Simulation summary

SevenNet-0 (machine-learned potential) run on AgNaTe₂O₇ (Imma, orthorhombic) finished: G_VRH = 53.32 GPa, Young's modulus (Voigt–Reuss–Hill average) = 134.7 GPa, maximum zone-centre vibrational frequency of the computational cell = 706.1 1/cm, energy of mixing ΔE_mix (reference states: Ag₂Te₂O₇ and Na₂Te₂O₇, both in space group Imma) = -10.11 meV per atom, ν_H = 0.263, polycrystalline P-wave velocity = 5.399 km s⁻¹
r²SCAN run on SnCa₃Se₄ (Pm-3m, cubic) finished: G_VRH = 32.67 GPa, Young's modulus (Voigt–Reuss–Hill average) = 81.23 GPa, ν_H = 0.243, polycrystalline P-wave velocity = 4.710 km s⁻¹, shear sound speed (polycrystalline) = 2.744 km s⁻¹, Debye temperature from elastic wave velocities = 303.8 K
MACE-MPA-0 (machine-learned potential) run on Ag₃CuPd₆Sr₂ (P-6m2, hexagonal) finished: G_VRH = 39.43 GPa, Young's modulus (Voigt–Reuss–Hill average) = 102.1 GPa, maximum zone-centre vibrational frequency of the computational cell = 223.8 1/cm, energy of mixing ΔE_mix (reference states: SrPd₃Cu₂ and SrPd₃Ag₂, both in space group P6/mmm) = 10.16 meV per atom, ν_H = 0.295, polycrystalline P-wave velocity = 4.018 km s⁻¹
PET-OMat-S (machine-learned potential) run on AlZrHf₅As₂ (Amm2, orthorhombic) finished: G_VRH = 58.26 GPa, Young's modulus (Voigt–Reuss–Hill average) = 151.4 GPa, maximum zone-centre vibrational frequency of the computational cell = 434.4 1/cm, energy of mixing ΔE_mix (reference states: Zr₆AlAs₂ and Hf₆AlAs₂, both in space group P-62m) = 14.51 meV per atom, ν_H = 0.299, polycrystalline P-wave velocity = 4.338 km s⁻¹
MACE-MPA-0 (machine-learned potential) run on Ti4CrAlC2 (P-6m2) finished: G_VRH = 67.39 GPa, Young's modulus (Voigt–Reuss–Hill average) = 174.4 GPa, single-crystal elastic constant C11 = 256.7 GPa, single-crystal elastic constant C12 = 110.1 GPa, single-crystal elastic constant C13 = 78.48 GPa, single-crystal elastic constant C33 = 229.4 GPa
SevenNet-0 (machine-learned potential) run on Mo₂WSi₆ (Fmmm, orthorhombic) finished: G_VRH = 58.22 GPa, Young's modulus (Voigt–Reuss–Hill average) = 159.8 GPa, ν_H = 0.372, polycrystalline P-wave velocity = 6.240 km s⁻¹, shear sound speed (polycrystalline) = 2.814 km s⁻¹, Debye temperature from elastic wave velocities = 395.3 K
PET-OMAD-S (machine-learned potential) run on Cd₃MgSSe₃ (Pm, monoclinic) finished: G_VRH = 13.99 GPa, Young's modulus (Voigt–Reuss–Hill average) = 38.45 GPa, ν_H = 0.374
PET-OMAD-S (machine-learned potential) run on IrHf₂ (Fd-3m, cubic) finished: G_VRH = 47.03 GPa, Young's modulus (Voigt–Reuss–Hill average) = 128.1 GPa, single-crystal elastic constant C11 = 225.4 GPa, single-crystal elastic constant C12 = 118.3 GPa, single-crystal elastic constant C44 = 43.12 GPa, ν_H = 0.361
SevenNet-0 (machine-learned potential) run on La₅NO₂Se₂S₂ (C2/m, monoclinic) finished: G_VRH = 32.82 GPa, Young's modulus (Voigt–Reuss–Hill average) = 85.05 GPa, maximum zone-centre vibrational frequency of the computational cell = 467.7 1/cm, energy of mixing ΔE_mix (reference states: La₅NO₂S₄ and La₅NO₂Se₄, both in space group C2/m) = -4.044 meV per atom, ν_H = 0.296, polycrystalline P-wave velocity = 4.426 km s⁻¹
SevenNet-l3i5 (machine-learned potential) run on Cs4RhO4 (C2/m) finished: G_VRH = 10.11 GPa, Young's modulus (Voigt–Reuss–Hill average) = 26.76 GPa, ν_H = 0.324, polycrystalline P-wave velocity = 2.768 km s⁻¹, shear sound speed (polycrystalline) = 1.413 km s⁻¹, Debye temperature from elastic wave velocities = 160.2 K
PET-OMat-S+D3(BJ) (machine-learned potential) run on Cs₂Ge₃Te₅ (C2/m, monoclinic) finished: G_VRH = 6.75 GPa, Young's modulus (Voigt–Reuss–Hill average) = 18.09 GPa, ν_H = 0.341, polycrystalline P-wave velocity = 2.370 km s⁻¹, shear sound speed (polycrystalline) = 1.165 km s⁻¹, Debye temperature from elastic wave velocities = 116.4 K
PBEsol run on Pb5SnS3Se3 (P3m1) finished: G_VRH = 30.97 GPa, Young's modulus (Voigt–Reuss–Hill average) = 78.29 GPa, single-crystal elastic constant C11 = 94.96 GPa, single-crystal elastic constant C12 = 28.11 GPa, single-crystal elastic constant C13 = 43.02 GPa
PBEsol run on Li2Mg2BiAs (P-4m2) finished: G_VRH = 28.85 GPa, Young's modulus (Voigt–Reuss–Hill average) = 69.99 GPa, energy of mixing ΔE_mix (reference states: LiMgAs and LiMgBi, both in space group F-43m) = 28.42 meV per atom, ν_H = 0.213, polycrystalline P-wave velocity = 4.296 km s⁻¹, shear sound speed (polycrystalline) = 2.594 km s⁻¹
PET-OMat-S (machine-learned potential) run on Mo₃Ta₂ (R-3m, rhombohedral) finished: G_VRH = 88.58 GPa, Young's modulus (Voigt–Reuss–Hill average) = 235.5 GPa, single-crystal elastic constant C11 = 344.3 GPa, single-crystal elastic constant C12 = 168.5 GPa, single-crystal elastic constant C13 = 183.0 GPa, single-crystal elastic constant C33 = 316.0 GPa
PET-MAD-S 1.6 (machine-learned potential) run on Pt2AuGa2 (P4/mbm) finished: G_VRH = 37.78 GPa, Young's modulus (Voigt–Reuss–Hill average) = 104.5 GPa, single-crystal elastic constant C11 = 192.8 GPa, single-crystal elastic constant C12 = 133.7 GPa, single-crystal elastic constant C13 = 116.4 GPa, single-crystal elastic constant C33 = 226.6 GPa
PET-OMat-S (machine-learned potential) run on Sr₄Te₃ (R-3m, rhombohedral) finished: G_VRH = 11.52 GPa, Young's modulus (Voigt–Reuss–Hill average) = 29.65 GPa, single-crystal elastic constant C11 = 39.33 GPa, single-crystal elastic constant C12 = 14.59 GPa, single-crystal elastic constant C13 = 15.87 GPa, single-crystal elastic constant C33 = 36.97 GPa